With optB88-vdW//PBE0-D3(BJ), we obtain for the gas-phase reaction SiF(CH3)3 → SiF(CH2)(CH3) + CH4 (remark: not checked against measurements) a ΔH_rxn at 298 K of 221.1 kJ mol⁻¹.